Computed values

When Y₂NiRhO₆ (space group P2₁/c, #14) is calculated with r2SCAN+U, the electrons per atom (filled shells, Y 4d) is 1.2, the band centre from the Fermi level (filled shells, Y 4d) is -3.90 eV, the electrons per atom (filled shells, Ni 3d) is 8.2, the band centre from the Fermi level (filled shells, Ni 3d) is -3.39 eV, the electrons per atom (filled shells, Rh 4d) is 7.0 and the band centre from the Fermi level (filled shells, Rh 4d) is -3.34 eV.
When Sr4Mg3Ag (space group P4/mmm) is calculated with DFT (r2SCAN), the colour CIELAB (L*) is 78, the colour CIELAB (a*) is -6, the colour CIELAB (b*) is -6 and the colour CIELAB (C*) is 8.
When Mn₁₀Ge₃Si₃ (space group P6̄2m, #189) is calculated with DFT (r2SCAN), the magnetisation is 1.60 T and the spin polarisation at Fermi level is -14 %.
When MgBeS₂ (space group Cm, #8) is calculated with DFT (r2SCAN), the gap slope with pressure is -29.0 meV/GPa, the theoretical gap slope with log volume is 2.17 eV, the theoretical least direct gap slope with log volume is 1.49 eV and the hydrostatic bulk modulus is 74.8 GPa.